## Cs2VOF5 in #107
HSE06+BSE results
binding energy of the lowest direct exciton: 3.995 eV
energy of the lowest bright exciton: 2.664 eV

## Ga4SnSb2Se in #121
DFT (PBEsol) results
shear modulus (Hill average): 27.83 GPa
Young's modulus (Hill average): 70.24 GPa
elastic constant C11: 74.90 GPa
elastic constant C12: 37.68 GPa
elastic constant C13: 35.89 GPa
elastic constant C33: 74.21 GPa

## intermetallic Sc2MoGa3 in #166
HSE06 hybrid DFT results
elastic constant C33: 250.9 GPa
elastic constant C44: 83.97 GPa
highest zone-centre vibration of the computed cell: 323.5 cm⁻¹
Poisson's ratio (Hill average): 0.248
longitudinal speed of sound in a polycrystal: 5.859 km/s
transverse speed of sound in a polycrystal: 3.392 km/s

## Hg2Zn4S5Se in #160
r2SCAN+rVV10 results
energy of formation: -0.71 eV/atom